- triclinic BiCd$_2$SbAs$_2$O$_{10}$ (#1): DFT (PBEsol) electron effective mass 1.25 electron masses